Q: What does vdW-DF-C09 give for the point defect Pt_Ta (site 1 of 2) in 4Hb-TaS2 (1-in-12 replacement)?
A: The D(E) averaged from about 0.4 eV below to about 0.4 eV above EF is 0.492 states/eV per atom.

Q: What does r²SCAN give for monoclinic PbCu6Pt2Sr4As7 (space group C2) (near configuration)?
A: The D(E) averaged from about 0.4 eV below to about 0.4 eV above EF is 0.374 states/eV per atom.

Task: estimate the r²SCAN result for tetragonal ordered Ta2.5Nb0.5In (space group I4/mmm).
Answer: D(E) averaged from about 0.4 eV below to about 0.4 eV above EF 0.535 states/eV per atom, VRH shear modulus G 78.96 GPa, aggregate Young's modulus Y (VRH) 204.3 GPa, ΔE_mix vs. P4/mmm Ta3In and P4/mmm Nb3In 5.351 meV per atom, ν_VRH 0.294 and vL (polycrystal) 4.459 km s⁻¹

Task: estimate the LDA result for rhombohedral Al4CuNi2Co (space group R-3m).
Answer: D(E) averaged from about 0.4 eV below to about 0.4 eV above EF 0.380 states/eV per atom